DFT results

According to r2SCAN, orthorhombic Bi2SSe2 (space group Pnma) has an E_f of -0.4 eV per atom.